Calculated properties

Task: estimate the HISS result for a Si dangling bond (backed by three Si) near the interface of SiO2 on Si0.75Ge0.25(001) strained to Si (0.8 Å into the Si0.75Ge0.25 from interface 2, total charge +1, reaction: Si-F → bare Si + F in a nearby bond) (remark: one path at one site in one model; not checked against measurements).
Answer: ETS (ref. neutral passivated site + h⁺ at the Si0.75Ge0.25 VBM) 2.95 eV